Calculated properties

h-boron nitride in P6<sub>3</sub>/mmc, Mg-on-B substitution adjacent to an O-on-N substitution, at the measured lattice, charge +1, spin 1/2, about Cs symmetry, nucleus: B with 3 N at 1.43 to 1.47 Å, 1.43 Å from the atom with the most spin, mean of 2 alike by HSE06 hybrid DFT -> ¹¹B nuclear quadrupole coupling eQV_zz/h 3.62 MHz, nuclear quadrupole coupling asymmetry η 0.04, atomic spin population (Voronoi partitioning) 0.010 electrons, PAW-sphere p spin population of the atom 0.004 electrons